Calculations on Ti3MoN4 (R-3m) with WC yield a density of states within about 0.2 eV of the Fermi level of 0.480 states/eV per atom.
Calculations on Dy2CuGa (P4/mmm) (-2.25% [001] uniaxial strain, lateral dimensions fixed) with LDA+U (remark: not the ground state) yield a density of states within about 0.2 eV of the Fermi level of 2.810 states/eV per atom, a mean Fermi velocity of 0.988 10⁵ m/s, a spin polarisation near the Fermi level of -80.71 % and a largest spin moment on one atom of 4.468 μB.
Calculations on VCd3 (Pm-3m) with PBEsol (remark: not the ground state; doubtful: the cells may be in different spin or electronic states, so their differences needn't come from the stated change) yield a volume of 18.5 Å³ per atom.
With ADP (force field), we obtain for Ta7Cu6 (R-3m) (biaxially strained by +0.5% in the (0001) plane) a volume of 15.7 Å³ per atom.
Calculations on RbHgBr3 (Pm-3m) with r2SCAN yield a density of 5.033 g/cm³, a mean distance to the nearest neighbour of 3.020 Å, a lattice constant a of 5.577 Å and a mean distance from the Rb site to its 12 nearest neighbours of 3.944 Å.
Calculations on BaSrCl4 (P4/mmm) (biaxially strained by +1.6% in the (110) plane) with PBE0 yield a computed smallest direct gap of 7.124 eV.
With MS-B86bl, we obtain for AlW4 (I4/m) a computed band gap of 0.00 eV.
With r2SCAN, we obtain for MnTeS2 (R-3m) (biaxially strained by -2% in the (0001) plane) (remark: doubtful) an orbital moment of the most magnetic element of 0.005 μB, an energy relative to the unstrained cell of 6.331 meV/atom and a mean in-plane stress, positive in tension of -2.433 GPa.
With PBEsol, we obtain for VCuTe2 (P21/m) (90° spiral spin structure) a largest spin moment on one atom of 1.626 μB, an energy relative to the parallel start of 39.84 meV per V atom and a density of states within about 0.4 eV of the Fermi level of 0.554 states/eV per atom.
With r2SCAN, we obtain for Cd3PtGa3Ge2 (P-62m) (remark: doubtful) a density of states within about 0.2 eV of the Fermi level of 0.380 states/eV per atom.
Calculations on C10H24Cu2N4O8 (P-1) (external pressure of 0.5 GPa) with rev-vdW-DF2+U (remark: not the ground state) yield a computed band gap of 1.23 eV.
With MACE-MPA-0 (machine-learned potential), we obtain for Ti3VC4 (Cmmm) a shear modulus (Hill average) of 202.8 GPa, a Young's modulus (Hill average) of 494.6 GPa, a Poisson's ratio (Hill average) of 0.220, a longitudinal speed of sound in a polycrystal of 10.48 km/s, a transverse speed of sound in a polycrystal of 6.281 km/s and an elastic Debye temperature of 966.9 K.